When the CCHCHCHC* fragmentation step giving CHCHC* + CHC* on an Ir(100) slab is calculated with RPBE//rev-vdW-DF2 (remark: not checked against measurements), the ΔE of reaction with adsorbates at infinite separation is -0.06 eV. When the reaction O-H* + O-SiH2(NEt2)* → (O)2SiH2* + HNEt2 (later ligand exchange; following O-H* + SiH2(NEt2)2 → O-SiH2(NEt2)* + HNEt2; the grafted Si is bonded to one O of the surface) on Si(100)-(2×1) with one Si–OH and one Si–H on every dimer (same-side OH ordering along the row) (slab area 1.18 nm² per cell) is calculated with rev-vdW-DF2//r2SCAN+rVV10 (remark: not checked against measurements; may be largely strain), the reaction energy ΔE with the products at infinite separation is 0.25 eV, the reaction energy to the adsorbed products, before desorption is -0.11 eV and the gaseous product desorption energy is 0.36 eV. When the reaction Si-O + HBr → Si-Br + H-O of one molecule with one Si-O bond in La2Si2O7 (amorphous) (for one representative 1.66 Å Si–O bond, attacked Si coordinated by 4 O, leaving O by 2 Si, Si–O–Si angle 118°) is calculated with r2SCAN+rVV10 (remark: this method missed its lab check on reaction energies; a learned potential made the glass; other bonds change too; the search is unsure in glasses with a metal), the ΔE_rxn (vs. free molecule + empty glass, negative = favourable) is 0.93 eV. When the reaction F* + H* → HF(g) (recombinative desorption) at facing atoms of two dimer rows (Ge-F and Ge-H) on 2×1-reconstructed Si(001) with all other surface sites terminated by H (slab area 2.36 nm² per cell) is calculated with HSE06-D3(BJ)//r2SCAN+rVV10 with a ωB97M-V cluster correction (remark: not checked against measurements; a state with two lone dangling bonds may have a lower, spin-polarized form), the reaction energy to the adsorbed products, before desorption is 2.02 eV. When TaCl5(ads) → TaCl4(ads) + Cl(ads) on Al3Ta(110) (Al termination, I precoverage 4.3 nm⁻²) (cell cross-section 1.4 nm^2) is calculated with RPBE//rev-vdW-DF2 (remark: this method puts whole depositions too far uphill; the layer rearranges into a higher form than its reference, and a lower one may exist; an adsorbed state may be short-lived), the ΔE of reaction with adsorbates at infinite separation is 1.19 eV. We ran r2SCAN+rVV10//rev-vdW-DF2 on the reaction CH3C(CH2)CH2* → tmm* + H* on Al/Ru-terminated RuAl(110) (tmm: trimethylenemethane) (remark: not checked against measurements; the slab's lower magnetic state isn't used) and found that its ΔE of reaction with adsorbates at infinite separation is -0.21 eV. When the decomposition of surface-bound HCOOH to surface-bound COOH and H on Ru(0001) with 5.9 coadsorbed Cl atoms per nm² (cell cross-section 1.02 nm^2) is calculated with RPBE//rev-vdW-DF2 (remark: not checked against measurements), the ΔE of reaction with adsorbates at infinite separation is -0.04 eV. We ran RPBE//rev-vdW-DF2 on the reaction AlH* → Al* + H* on Al-terminated D023-ZrAl3(110) (remark: this method puts whole depositions too far uphill) and found that its ΔE of reaction with adsorbates at infinite separation is -0.19 eV. When Mo(PF3)4(ads) → Mo(PF3)3(ads) + PF3(ads) on Mo/Si-terminated t-MoSi2(110) is calculated with rev-vdW-DF2 (remark: this method puts whole depositions too far uphill; a ligand is bound by another atom than usual), the ΔE of reaction with adsorbates at infinite separation is -1.22 eV. We ran RPBE//rev-vdW-DF2 on cyclo[CCH(O)CH2CH2CCHCHCH](ads) → CHCHCCH(O)CH2CH2CCH(ads) on Rh(100) (remark: not checked against measurements) and found that its ΔE of reaction with adsorbates at infinite separation is -0.47 eV. We ran RPBE//rev-vdW-DF2 on the reaction SiH3CH3* → CH3* + SiH3* on Si-terminated IrSi(011) (axes b < a < c) precovered with 7.6 Si per nm² (1.57 nm² cell) (remark: not checked against measurements) and found that its ΔE of reaction with adsorbates at infinite separation is -0.86 eV. When the reaction Al(CH3)2F* → Al(CH3)2* + F* on Al-terminated NiAl(100) is calculated with RPBE//rev-vdW-DF2 (remark: this method puts whole depositions too far uphill), the ΔE of reaction with adsorbates at infinite separation is -0.21 eV. When dissociation of adsorbed NHNH into 2 adsorbed NH on Pt(111) is calculated with r2SCAN+rVV10//rev-vdW-DF2 (remark: not checked against measurements), the ΔE of reaction with adsorbates at infinite separation is -1.48 eV. We ran r2SCAN+rVV10//rev-vdW-DF2 on Br loss from SiBrCl3* to give SiCl3* and Br* on the Si-terminated (210) facet of HfSi (axis convention b < c < a) (remark: not checked against measurements) and found that its ΔE of reaction with adsorbates at infinite separation is -2.16 eV. We ran r2SCAN+rVV10 on the etch step *Al + *NH2 + HBr(g) → *Al-Br + NH3(g) (HBr turning NH2 into NH3; once the site has reacted with 1 HBr) on AlN(10-10), with one F on each top Al and one H on each top N (0.93 nm² cell) (remark: not checked against measurements; includes the relief of any strain from the step before; the reference surface relaxed to a lower form) and found that its relative energy of the separated products (separated reactants = 0) is 0.56 eV and its adsorbed product complex energy with respect to the isolated reactants is 2.48 eV. When the reaction SiH3Cl* → SiH2Cl* + H* on Si-terminated NbSi2(10-12) precovered with 7.8 CH3O per nm² (cell cross-section 1.53 nm^2) is calculated with optB88-vdW//rev-vdW-DF2 (remark: not checked against measurements; the surface itself rearranges; an adsorbed state may be short-lived; it may split as it lands), the ΔE of reaction with adsorbates at infinite separation is 0.25 eV.